DFT results

tetragonal Cu2 Hg1 S4 Si1 (No. 121), (100)-oriented surface, film thickness 8.1 Å / GGA-PBEsol / surface energy γ: 0.74 J/m^2
tetragonal Ti5 W1 Zn2 (No. 139), (100)-oriented surface, film thickness 9.0 Å / GGA-PBEsol / surface energy γ: 2.11 J/m^2
hexagonal zirconium monoxide, (101̄1)-oriented surface, film thickness 10.4 Å / GGA-PBEsol / surface energy γ: 1.72 J/m^2
tetragonal Ag1 Au1 Ba1 Ge2 (No. 119), (100)-oriented surface, film thickness 9.1 Å / PET-MAD-S 1.6 (machine-learned potential) / surface energy γ: 0.77 J/m^2
orthorhombic Al5 Sc6 Zn1 (No. 65), (010)-oriented surface, film thickness 7.1 Å / MACE-MPA-0 (machine-learned potential) / surface energy γ: 1.29 J/m^2
orthorhombic Al1 Rh5 (No. 65), (010)-oriented surface, film thickness 11.4 Å / r²SCAN / surface energy γ: 2.38 J/m^2
TiTa2NbC4 (I-4m2), (100) surface, 8.8 Å film / r²SCAN+SOC (remark: doubtful: it includes the strain energy of another functional's geometry) / surface energy γ: 1.62 J/m^2
hexagonal C2 N2 Nb1 Ta3 (No. 187), (112̄0)-oriented surface, film thickness 4.5 Å / GGA-PBEsol / surface energy γ: 3.16 J/m^2
orthorhombic Ge1 Ni4 Si1 (No. 31), (100)-oriented surface, film thickness 3.7 Å / r²SCAN (remark: doubtful: it includes the strain energy of another functional's geometry) / surface energy γ: 1.89 J/m^2
tetragonal Br5 P1 Rb2 (No. 107), (100)-oriented surface, film thickness 19.3 Å / PET-OMat-S (machine-learned potential) / surface energy γ: 0.06 J/m^2
tetragonal Ca1 Ga4 (No. 139), (100)-oriented surface, film thickness 8.6 Å / LDA (remark: doubtful: it includes the strain energy of another functional's geometry) / surface energy γ: 0.86 J/m^2
BaMgGa3 (I-4m2), (100) surface, 6.8 Å film / HSE (remark: doubtful: it includes the strain energy of another functional's geometry) / surface energy γ: 0.86 J/m^2
hexagonal Ge1 Mn2 (No. 194), (101̄0)-oriented surface, film thickness 3.6 Å / LDA (remark: doubtful: it includes the strain energy of another functional's geometry) / surface energy γ: 2.13 J/m^2
rhombohedral C1 Sc1 Se1 Y1 (No. 160), (112̄0)-oriented surface, film thickness 3.6 Å / HISS (remark: doubtful: it includes the strain energy of another functional's geometry) / surface energy γ: 1.10 J/m^2
YAlC (Cmcm), (110) surface, 13.0 Å film / HISS (remark: doubtful: it includes the strain energy of another functional's geometry) / surface energy γ: 2.35 J/m^2
cubic Bi1 Cu1 Zn1 (No. 216), (110)-oriented surface, film thickness 6.6 Å / r²SCAN / surface energy γ: 0.53 J/m^2
tetragonal Ir1 Pt1 Zn1 Zr1 (No. 119), (100)-oriented surface, film thickness 10.2 Å / r²SCAN / surface energy γ: 2.23 J/m^2
monoclinic strontium pyrophosphate (No. 12), (110)-oriented surface, film thickness 5.7 Å / HSE12s (remark: doubtful: it includes the strain energy of another functional's geometry) / surface energy γ: 0.67 J/m^2
monoclinic Ag2 Ca8 Rh1 (No. 12), (100)-oriented surface, film thickness 8.7 Å / GGA-PBEsol / surface energy γ: 0.66 J/m^2
tetragonal Ca1 In7 Pd2 (No. 139), (100)-oriented surface, film thickness 9.2 Å / GGA-PBEsol / surface energy γ: 0.84 J/m^2
trigonal Nb1 Ta1 W4 (No. 164), (112̄0)-oriented surface, film thickness 4.5 Å / optPBE-vdW (remark: doubtful: it includes the strain energy of another functional's geometry) / surface energy γ: 2.99 J/m^2
trigonal Co1 Ir1 La1 O6 (No. 149), (112̄0)-oriented surface, film thickness 7.6 Å / GGA-PBEsol (remark: doubtful) / surface energy γ: 1.25 J/m^2
rhombohedral Co1 Ni2 Ru1 (No. 166), (101̄0)-oriented surface, film thickness 4.4 Å / GGA-PBEsol / surface energy γ: 2.78 J/m^2
K2TlPO4 (Imm2), (100) surface, 5.7 Å film / r²SCAN / surface energy γ: 0.36 J/m^2